m-hafnia, Y_Hf center, spin magnetic moments of 2 and 1 μB in charge states +1 and 0, respectively by HSE06 (remark: the same atoms are lower as another defect; the host also self-traps holes; from an extrapolated curve; such barriers missed their lab check, and real ones can be far lower) -> classical hole trapping barrier from configuration-coordinate potential energy curves, defect charge 0 before capture 0.16 eV, Eb (Marcus), hole capture, q = 0 0.16 eV